* (001) SrSnSiS4 surface [P2_1/m], terminated by Sn over S, from the bulk band edges: HSE06 ionization potential 6.4 eV